Relaxed structures from a DFT study of interstitial H near the interface of Si3N4 on Si(111)

They can include metastable forms and reference structures, such as a clean host or a free molecule. Learned potentials proposed many of the starting structures, and made any amorphous part.

A periodic cell (H51N166Si344, net moment 1 μB), relaxed in HSE06:
561
Lattice="11.5491 13.3358 0 -11.5491 13.3358 0 -0.9832 0.6514 26.3475" pbc="T T T"
Si -4.116 6.516 0.45
Si -0.44 20.029 0.425
Si 1.622 3.413 0.492
Si -0.406 6.701 0.466
Si 1.605 16.746 0.478
Si 3.602 6.955 0.572
Si 3.6 20.273 0.559
Si 1.771 23.535 0.646
Si -0.307 0.354 0.748
Si -5.864 10.219 0.708
Si 1.774 10.211 0.652
Si 5.664 10.263 0.749
Si -0.332 13.685 0.726
Si -6.234 16.993 0.674
Si 5.284 16.952 0.708
Si -8.045 13.557 0.774
Si 3.485 13.561 0.785
Si -2.229 10.256 0.922
Si -2.229 16.765 0.947
Si -2.196 3.404 0.999
Si -2.196 23.631 0.986
Si -4.062 13.542 1.13
Si 1.643 5.71 1.192
Si 7.494 13.544 1.161
Si 1.62 19.045 1.162
Si -4.149 20.256 1.203
Si -0.234 9.018 1.259
Si -0.236 22.338 1.261
Si -4.073 8.867 1.387
Si -7.871 9.118 1.444
Si 3.677 9.131 1.464
Si -9.963 12.422 1.495
Si -6.077 12.421 1.54
Si 1.57 12.429 1.497
Si 5.44 19.118 1.521
Si -2.221 5.684 1.592
Si 5.456 12.456 1.561
Si -8.035 15.773 1.558
Si -4.285 15.838 1.584
Si 3.478 15.757 1.572
Si 7.27 15.836 1.613
Si -2.213 19.042 1.623
Si -6.153 19.144 1.625
Si -0.207 2.452 1.725
Si 7.462 9.159 1.737
Si -0.244 15.801 1.699
Si -2.117 12.447 1.791
Si 9.456 12.483 1.823
Si 1.668 5.715 3.681
Si -0.226 9.036 3.716
Si 1.659 19.05 3.66
Si -0.228 22.372 3.724
Si -4.101 9.001 3.789
Si -7.916 9.074 3.807
Si 3.633 9.085 3.829
Si -2.2 5.735 3.931
Si -9.917 12.418 3.867
Si -6.062 12.433 3.882
Si 1.628 12.421 3.868
Si 5.48 12.448 3.91
Si -7.989 15.756 3.912
Si -4.163 15.788 3.929
Si 3.55 15.757 3.917
Si 5.509 19.107 3.885
Si -0.237 2.416 4.034
Si 7.445 9.121 4.049
Si -0.249 15.751 4.014
Si 7.388 15.781 3.951
Si -6.082 19.096 3.967
Si -2.172 19.065 3.957
Si -2.125 12.416 4.072
Si 9.434 12.434 4.108
Si 1.691 7.931 4.543
Si 1.692 21.262 4.535
Si -2.15 7.971 4.62
Si -7.974 11.292 4.607
Si -4.125 11.269 4.593
Si 3.569 11.302 4.624
Si 3.561 17.987 4.631
Si 3.536 4.632 4.692
Si -0.233 4.66 4.663
Si -6.026 7.978 4.672
Si 5.504 7.987 4.73
Si -0.219 11.233 4.683
Si 7.421 11.37 4.736
Si -9.872 14.617 4.742
Si -6.06 14.65 4.7
Si 1.664 14.621 4.74
Si -2.219 14.668 4.737
Si 5.48 14.662 4.72
Si -4.129 17.99 4.715
Si -0.217 17.986 4.686
Si 7.416 17.987 4.716
Si -2.138 21.309 4.661
Si -0.213 24.57 4.693
Si 9.339 14.681 4.765
Si 1.689 7.929 6.939
Si 1.692 21.262 6.93
Si -0.26 4.632 7.029
Si -6.036 7.973 7.026
Si -2.173 7.959 6.984
Si -7.959 11.291 6.95
Si -4.139 11.295 6.968
Si -0.238 11.289 7.023
Si 3.586 11.298 6.968
Si -0.248 17.958 7.044
Si 3.582 17.96 7.022
Si -2.162 21.293 7.017
Si -0.236 24.625 7.033
Si -4.111 4.637 7.06
Si 3.567 4.611 7.063
Si 5.498 7.976 7.071
Si 7.409 11.35 7.074
Si -9.873 14.627 7.09
Si -6.039 14.643 7.052
Si -2.215 14.639 7.087
Si 1.672 14.63 7.088
Si 9.338 14.649 7.113
Si 5.506 14.652 7.072
Si -4.109 17.969 7.059
Si -2.199 10.192 7.71
Si 1.686 10.163 7.723
Si -2.196 23.535 7.732
Si 1.69 23.495 7.716
Si -0.238 6.848 7.766
Si 3.591 6.825 7.829
Si -4.114 6.861 7.793
Si -6.051 10.203 7.794
Si 5.491 10.214 7.828
Si -11.811 13.532 7.846
Si -7.939 13.487 7.792
Si -0.266 13.532 7.837
Si 3.605 13.494 7.804
Si -4.115 20.194 7.8
Si -0.226 20.177 7.778
Si 3.604 20.166 7.803
Si -2.191 3.526 7.877
Si 1.639 3.522 7.874
Si -4.143 13.505 7.857
Si 7.404 13.55 7.924
Si -6.02 16.864 7.866
Si -2.19 16.85 7.868
Si 1.661 16.862 7.865
Si 5.525 16.875 7.868
Si -2.202 10.189 10.031
Si 1.684 10.191 10.046
Si 1.688 23.522 10.037
Si -4.136 6.84 10.143
Si -0.237 6.83 10.113
Si -7.922 13.472 10.124
Si 3.626 13.477 10.138
Si -4.136 20.174 10.146
Si -0.228 20.162 10.12
Si -2.199 23.528 10.05
Si 1.634 3.525 10.244
Si 3.615 6.794 10.19
Si -6.055 10.198 10.157
Si 5.488 10.203 10.185
Si -11.807 13.562 10.218
Si -0.259 13.563 10.209
Si -2.204 16.82 10.243
Si -5.984 16.855 10.249
Si 1.649 16.863 10.239
Si 3.625 20.132 10.173
Si -2.207 3.493 10.254
Si -4.151 13.492 10.251
Si 7.397 13.516 10.301
Si 5.564 16.862 10.256
Si -0.256 9.089 10.717
Si -0.25 22.423 10.718
Si -7.99 9.036 10.835
Si 3.552 9.035 10.848
Si -4.105 9.075 10.836
Si -7.941 15.702 10.826
Si 3.613 15.706 10.845
Si -4.106 22.411 10.843
Si -2.195 5.752 10.879
Si -9.857 12.4 10.869
Si -2.178 12.377 10.877
Si 1.689 12.407 10.877
Si 9.371 12.382 10.894
Si -2.193 19.082 10.868
Si 1.674 5.762 11.023
Si 1.688 19.099 11.019
Si -0.286 2.449 11.133
Si -6.077 12.37 11.103
Si 5.468 12.379 11.127
Si -0.278 15.785 11.123
Si -6.002 19.068 11.113
Si 5.548 19.074 11.114
Si -4.104 15.689 11.157
Si 7.444 15.711 11.19
Si -0.286 9.085 13.004
Si -0.283 22.419 13.002
Si -7.948 15.69 13.12
Si 3.608 15.694 13.141
Si 3.472 22.386 13.147
Si -2.198 5.807 13.198
Si -4.156 9.085 13.153
Si 3.466 9.051 13.158
Si -2.171 12.346 13.198
Si 9.376 12.35 13.214
Si -9.883 12.447 13.203
Si 1.664 12.46 13.213
Si -2.195 19.138 13.184
Si -4.157 22.42 13.159
Si 1.768 5.808 13.408
Si 1.778 19.143 13.405
Si -6.153 12.322 13.538
Si -0.304 2.572 13.565
Si 5.395 12.328 13.559
Si -4.081 15.639 13.627
Si -0.298 15.907 13.559
Si -5.955 19.073 13.556
Si 5.597 19.076 13.561
Si 7.468 15.652 13.658
Si -2.189 8.049 13.878
Si -0.202 11.257 13.887
Si -2.187 21.379 13.868
Si -0.204 24.591 13.888
Si -6.118 8.097 13.998
Si 5.429 8.096 14.001
Si -4.103 11.253 14.005
Si 7.444 11.252 14.018
Si -9.886 14.696 14.011
Si 1.671 14.708 14.036
Si 1.52 8.066 14.076
Si -7.906 17.815 14.079
Si 3.649 17.82 14.098
Si 1.527 21.402 14.069
Si -0.258 5.035 14.212
Si -8.162 11.123 14.171
Si 3.383 11.13 14.172
Si -0.253 18.37 14.196
Si -2.016 14.397 14.29
Si 9.53 14.402 14.307
Si -6.227 14.552 14.322
Si -3.911 17.982 14.323
Si -3.912 4.657 14.352
Si 5.324 14.557 14.35
H -3.921 11.06 15.475
H 7.626 11.057 15.488
N -1.877 8.22 15.595
N -6.165 8.707 15.617
N 5.383 8.715 15.617
N 0.147 11.223 15.623
N -1.866 21.552 15.583
N 0.148 24.56 15.624
N -9.586 14.759 15.715
N 1.966 14.787 15.743
N -8.015 17.195 15.674
N 3.545 17.212 15.699
N -0.549 5.868 15.825
N 1.028 8.432 15.794
N -8.549 10.453 15.811
N 2.994 10.461 15.81
N -1.711 13.568 15.846
H -4.431 15.421 15.779
H 7.113 15.461 15.81
N -0.545 19.202 15.807
N 1.037 21.767 15.787
N 9.842 13.58 15.864
N -3.447 4.794 16.044
H -2.184 9.111 15.97
N -3.441 18.105 16.013
H -2.169 22.447 15.954
N -6.759 14.561 16.05
N 4.791 14.571 16.078
H -5.404 8.375 16.204
H 6.15 8.397 16.204
Si -0.431 7.614 16.311
Si 1.324 10.107 16.318
Si -8.205 15.556 16.283
Si 3.353 15.576 16.317
Si -0.42 20.945 16.298
Si 1.327 23.442 16.315
H -10.017 14.1 16.365
H 1.537 14.12 16.387
Si -7.251 9.568 16.627
Si 4.295 9.581 16.621
Si -1.823 18.328 16.63
H -0.288 3.176 16.685
Si -1.826 5 16.653
Si -0.589 12.39 16.66
H -0.259 16.525 16.651
Si -0.586 25.728 16.663
N -4.361 15.529 16.788
N 7.177 15.565 16.82
N -1.233 16.718 16.844
N -1.26 3.384 16.873
Si -2.795 13.348 17.184
Si 8.764 13.359 17.206
Si -4.418 17.227 17.231
N -4.513 12.986 17.267
N 7.044 13.006 17.278
Si 7.122 17.26 17.27
Si -7.511 17.692 17.264
Si 4.046 17.719 17.287
Si -5.603 14.463 17.361
Si 5.953 14.481 17.388
H 3.219 7.635 17.487
H -3.359 7.871 17.54
N -5.9 17.879 17.477
N 5.65 17.932 17.515
H 3.24 20.951 17.514
H -3.355 21.223 17.5
H 2.022 5.437 17.618
H -8.033 12.409 17.58
H 3.516 12.414 17.581
N -6.332 10.557 17.686
N 5.216 10.57 17.679
N -1.888 11.89 17.652
N -10.899 13.047 17.73
N 0.643 13.046 17.735
H 2.023 18.762 17.677
N -1.88 25.239 17.667
N 3.644 8.511 17.776
N 3.666 21.831 17.791
N -8.304 16.178 17.863
N 3.274 16.204 17.899
N 2.953 5.509 18.007
N -0.706 8.151 18.043
N 0.991 10.396 18.02
Si -4.936 11.485 18.044
Si 6.612 11.5 18.04
N 2.963 18.861 18.04
N -0.699 21.486 18.027
N 0.994 23.731 18.015
N -1.98 19.146 18.137
N -1.971 5.805 18.169
H -11.24 13.877 18.207
H 0.3 13.875 18.212
Si -1.897 2.702 18.3
Si -1.865 16.018 18.262
Si -2.268 7.431 18.401
N -2.15 14.35 18.416
N 9.391 14.364 18.447
Si -2.269 20.774 18.363
N -3.697 10.343 18.528
N 7.85 10.356 18.519
N -8.33 12.143 18.512
N 3.219 12.148 18.513
N -3.333 16.919 18.599
N -3.364 3.602 18.651
Si -9.996 11.926 18.709
Si 1.553 11.928 18.712
H -1.495 5.363 18.945
H -1.516 18.707 18.923
Si 0.091 9.331 19.035
N -6.421 14.743 18.997
N 5.144 14.756 19.028
Si 0.092 22.664 19.028
Si -2.304 11.2 19.129
H 0.183 16.807 19.14
Si -2.306 24.538 19.135
H 0.144 3.515 19.176
Si -7.098 11.143 19.181
Si 4.452 11.146 19.18
Si -7.103 8.374 19.299
Si 4.432 8.371 19.276
N -5.424 21.437 19.306
N -0.591 2.876 19.448
N -5.413 8.1 19.374
Si -7.803 15.854 19.419
N -0.55 16.165 19.409
N -5.66 12.046 19.489
N 5.888 12.052 19.489
H -4.206 14.407 19.531
Si 3.78 15.881 19.459
H 7.335 14.404 19.556
Si 3.078 5.558 19.716
Si -4.198 9.238 19.678
Si 3.103 18.905 19.748
Si -4.213 22.575 19.651
Si -2.847 13.983 19.923
H -9.938 15.092 19.921
H 1.66 15.064 19.933
N -3.068 7.769 19.998
N -1.2 10.147 20.001
Si 8.693 13.985 19.954
N -3.079 21.103 19.951
N -1.202 23.475 19.993
N 3.707 7.108 20.121
Si -3.712 17.485 20.128
Si -3.749 4.161 20.185
Si -5.968 13.567 20.16
Si 5.591 13.567 20.182
N -7.484 17.46 20.198
N -4.912 18.712 20.228
N 3.723 20.456 20.153
N -4.928 5.401 20.306
N 1.187 8.984 20.349
N -7.422 9.802 20.267
N 4.129 9.794 20.258
N -2.955 12.312 20.302
N 8.592 12.308 20.316
N 4.08 17.486 20.279
N 1.187 22.323 20.343
N -10.046 11.951 20.443
N 1.515 11.951 20.447
Si -4.72 20.323 20.384
N 1.536 6.084 20.529
Si -4.714 7.003 20.477
N -9.118 15.293 20.485
N 2.468 15.294 20.504
N 1.551 19.428 20.526
Si 2.209 7.669 20.82
H -2.465 7.878 20.819
Si 2.211 21.016 20.823
H -2.489 21.198 20.782
N -2.257 4.508 20.944
N -2.207 17.823 20.872
Si -1.172 3.141 21.02
Si -1.137 16.447 20.976
N -2.351 15.12 21.138
Si -6.031 17.682 21.115
N -4.345 9.922 21.213
N 7.189 9.902 21.196
N 9.178 15.134 21.166
N -4.739 16.538 21.16
N 6.781 16.555 21.238
Si 5.52 17.734 21.233
N 4.383 12.937 21.276
N -7.18 12.954 21.259
Si 1.366 10.469 21.368
Si 1.361 23.806 21.369
Si -8.784 12.504 21.613
Si 2.778 12.493 21.623
N -4.974 13.976 21.552
N 6.583 13.965 21.582
Si -3.809 11.537 21.701
Si 7.732 11.509 21.704
N 0.341 3.902 21.793
Si -1.333 10.095 21.778
N 0.365 17.224 21.771
Si -1.335 23.408 21.768
Si 0.673 5.563 21.904
Si -3.917 15.275 21.941
Si 0.707 18.884 21.894
Si -7.784 9.641 22.032
Si 3.77 9.625 22.024
Si 7.618 15.279 21.982
N -5.039 20.654 22.043
N -5.016 7.346 22.148
Si -9.478 15.286 22.204
Si 2.102 15.277 22.216
N -8.81 10.928 22.332
N 2.747 10.914 22.333
N 2.728 8.24 22.367
N 2.716 21.594 22.374
Si -2.109 5.032 22.53
N -0.828 6.199 22.528
Si -4.947 8.97 22.543
N 0.151 10.428 22.515
Si -2.051 18.344 22.456
N -0.792 19.52 22.502
Si -4.958 22.26 22.517
N 0.145 23.745 22.514
N -2.428 11.159 22.591
Si -6.057 13.134 22.561
Si 5.502 13.109 22.584
N -2.435 24.459 22.586
N -6.367 18.237 22.739
N -1.934 21.996 22.723
N -1.933 8.691 22.753
N -9.123 13.669 22.767
N 2.446 13.658 22.781
N 5.205 18.307 22.879
N 6.53 11.847 23.008
N -5.018 11.884 22.993
H 2.613 5.487 23.098
N -6.471 9.545 23.062
N 5.077 9.511 23.057
H 2.646 18.829 23.108
N 0.628 15.242 23.192
N -10.945 15.252 23.199
N -8.223 16.021 23.244
N -3.432 18.834 23.189
Si -5.071 19.326 23.176
N -3.478 5.513 23.326
N 1.693 5.881 23.282
N 3.357 16.011 23.259
N 1.716 19.206 23.277
N -1.592 3.607 23.407
Si -5.079 6.106 23.393
N -1.574 16.922 23.365
Si 0.106 3.522 23.495
Si 0.121 16.844 23.475
N -3.726 15.234 23.64
Si -1.073 20.78 23.63
Si -1.059 7.473 23.653
N 7.82 15.234 23.68
Si 1.977 7.54 23.775
Si -2.643 9.916 23.781
Si 1.966 20.87 23.77
Si -2.652 23.204 23.762
N -6.579 13.909 24.001
N 4.981 13.885 24.026
Si -8.247 14.411 24.022
Si 3.317 14.398 24.04
Si -7.139 17.18 23.955
Si 4.411 17.176 24.012
N -4.262 22.805 24.05
N 0.431 8.207 24.136
N -4.261 9.532 24.073
Si 5.956 10.597 24.072
Si -5.602 10.653 24.062
N 0.41 21.518 24.138
Si 0.187 9.942 24.175
Si 0.168 23.256 24.174
Si -5.181 14.868 24.537
Si -2.417 2.671 24.595
Si 6.368 14.851 24.571
Si -2.41 15.999 24.558
N -5.932 16.328 24.841
N -1.382 10.159 24.904
H -9.565 11.201 24.941
Si 0.604 15.048 24.901
Si -10.95 15.055 24.907
N 5.609 16.306 24.894
Si -3.234 19.001 24.895
N -4.892 19.549 24.868
N -1.405 23.465 24.899
Si -3.185 5.707 25.008
H 3.906 7.972 24.976
H 2.005 11.217 24.956
H 3.885 21.337 24.959
N -1.858 6.878 25.135
N -1.921 20.197 25.096
N 0.644 3.498 25.165
N -4.806 6.454 25.155
N 2.963 7.656 25.179
H 5.032 12.213 25.233
H -6.592 12.256 25.206
N 0.641 16.827 25.152
H -5.249 17.014 25.155
H 6.294 16.978 25.235
N 2.954 20.993 25.167
N 1.122 10.837 25.267
H -1.422 11.087 25.305
N -1.186 14.812 25.343
N -7.621 18.063 25.347
H -8.173 18.909 25.278
H 3.393 18.907 25.312
N 1.102 24.158 25.259
H -1.457 24.4 25.283
N -1.187 1.484 25.365
N 5.117 11.21 25.41
N -6.478 11.256 25.373
N -9.377 14.336 25.386
N 2.174 14.331 25.393
N 3.892 18.03 25.392
N -3.002 17.37 25.549
N -2.999 4.041 25.599
H -3.877 13.337 25.6
H 7.671 13.316 25.635
H -5.588 19.697 25.575
H -3.401 11.285 25.83
N -4.47 14.117 25.85
H 8.075 11.22 25.89
N 7.08 14.098 25.88
